DFT results

We ran PBE+D3(BJ) on hexagonal WMo2SnSe8 [P-6m2] and found that its theoretical density is 7.462 g/cm^3, its average nearest-neighbor distance ⟨dNN⟩ is 2.593 Å, its unit-cell parameter a is 3.341 Å, its unit-cell parameter c is 25.92 Å and its average Sn-site bond length (6 nearest neighbors) is 2.749 Å.

We ran rev-vdW-DF2 on hexagonal SrSiN2 [P-6m2] and found that its theoretical density is 2.838 g/cm^3, its average nearest-neighbor distance ⟨dNN⟩ is 2.127 Å, its unit-cell parameter a is 3.683 Å, its unit-cell parameter c is 7.157 Å and its average Sr-site bond length (3 nearest neighbors) is 2.127 Å.